First-principles data

a search for surface states (r2SCAN) gives monoclinic Sr$_{2}$CaTeO$_{6}$ (P2$_{1}$/c, no. 14) (face: (0 1 1)) (remark: may differ on a face or cut of like energy) a calculated part of the gap that surface states fill of 1.53 eV, a calculated reach of filled surface states into the gap of 0.25 eV and a calculated reach of empty surface states into the gap of 1.28 eV.